Computed values

| Compound | Space group | Case | Functional | Result |
|---|---|---|---|---|
| Mg₄Ag₅In | P4/mmm, no. 123 | - | r²SCAN | volume per atom 18.4 Å^3/atom |
| BaThPd₂P₂ | P6₃/mmc, no. 194 | - | r²SCAN | volume per atom 22.3 Å^3/atom |
| Sr2Cu3O5 | Cmmm | (111) surface | r²SCAN | r²SCAN adsorption energy of H -1.89 eV; E_ads of CH₃ (r2SCAN) -0.59 eV; ΔE(H*) − ΔE(CH₃*) computed with r2SCAN -1.30 eV |
| Ca2Pb3O8 | C2/m | - | HSE06 | calculated energy band gap 2.47 eV |
| Sr₃GaN₃ | P6₃/m, no. 176 | - | r2SCAN+rVV10 | modulus of elasticity in shear 43 GPa; Young's modulus 107 GPa |
| SrNb₄O₆ | P4/mmm, no. 123 | Hᵢ | r²SCAN | H–host binding energy for a single guest atom 0.32 eV; ΔV_rel(H_i) 1.0 Å³; total magnetic moment of the cell with one extra H atom relative to the pristine cell 0.00 μB |
| Ta6C3N | R3 | (01-12) surface | r²SCAN | r²SCAN adsorption energy of F -2.424 eV |
| Hf₂Mn₃Ir | R3̄m, no. 166 | (0001) slab | r²SCAN | surface energy σ 2.33 J m⁻² |